Computed values

Calculations on the initial uptake of (benzene)(1,3-cyclohexadiene)ruthenium with no inhibitor on clean Ru(0001) vs. AlN(0001) with 75% of the surface Al atoms terminated by NH₂ and 25% by NH₃ (precursor at 10 Pa) with transition-state theory on r2SCAN+rVV10 (no better than guessing on published processes) (remark: this method missed its lab check on sticking probabilities; first steps on ideal surfaces, not a film's selectivity; the limits are for a further step that takes 1 s or no time; this approach missed its lab check on selectivity; uptake on AlN may be too low; uptake on Ru(0001) may be too high) yield a lower bound on the base-10 logarithm of the uptake rate on Ru(0001) relative to AlN at 150 °C of 26.3 and a maximum log10 ratio of uptake rates, Ru(0001) over AlN, at 150 °C (upper bound) of 27.7.